{"formula": "Re2CoGa", "sg": "F-43m", "xc": "MS2", "total magnetic moment per atom [μB/atom]": 0.4}
{"formula": "orthorhombic PtRhCu2", "sg": "Cmmm", "case": "in the PtAgCu2 lattice", "xc": "r2SCAN", "total magnetic moment per atom [μB/atom]": 0.3}
{"formula": "cubic ScZrNi2", "sg": "Fm-3m", "case": "in the ScZrRu2 lattice", "xc": "LDA", "total magnetic moment per atom [μB/atom]": 0.0}
{"formula": "rhombohedral NiMoF6", "sg": "R-3", "xc": "LDA", "remark": "doubtful: it relaxed to a cell whose proportions differ from the given one's by over 8%", "total magnetic moment per atom [μB/atom]": 0.0}
{"formula": "trigonal SrMn2Cl6", "sg": "P-31m", "xc": "r2SCAN0", "total magnetic moment per atom [μB/atom]": 1.1}
{"formula": "hexagonal CoNiP", "sg": "P-62m", "case": "in the RhNiP lattice", "xc": "r2SCAN", "total magnetic moment per atom [μB/atom]": 0.4}
{"formula": "rhombohedral EuIrCuZn", "sg": "R3m", "xc": "r2SCAN", "total magnetic moment per atom [μB/atom]": 1.8}
{"formula": "tetragonal Fe3CoSn8", "sg": "P422", "xc": "r2SCAN", "total magnetic moment per atom [μB/atom]": 0.0}
{"formula": "Ti2FeIr2PdAl2", "sg": "P-4m2", "xc": "r2SCAN", "total magnetic moment per atom [μB/atom]": 0.1}
{"formula": "orthorhombic Zr2Co2Ag", "sg": "Immm", "case": "-1.5% biaxial strain parallel to (001)", "xc": "AM05", "total magnetic moment per atom [μB/atom]": 0.0}
{"formula": "hexagonal RuAg3", "sg": "P-6m2", "xc": "HISS", "remark": "doubtful", "total magnetic moment per atom [μB/atom]": 0.4}
{"formula": "trigonal NiRe2O8", "sg": "P-3m1", "case": "+3% biaxial strain parallel to (0001)", "xc": "HSE06", "total magnetic moment per atom [μB/atom]": 0.2}
{"formula": "VRuIrGa", "sg": "F-43m", "xc": "r2SCAN+SOC", "total magnetic moment per atom [μB/atom]": 0.3}
{"formula": "EuAgSeF", "sg": "P4/nmm", "case": "+3% uniaxial strain along [110]", "xc": "PBEsol+U", "total magnetic moment per atom [μB/atom]": 1.8}
{"formula": "half-Heusler DyPdBi", "xc": "LDA", "remark": "not the ground state", "total magnetic moment per atom [μB/atom]": 1.7}
{"formula": "tetragonal WMn2Pt", "sg": "P4/mmm", "case": "uniaxial strain ε = +1.6% along [110]", "xc": "PBEsol+SOC", "total magnetic moment per atom [μB/atom]": 0.5}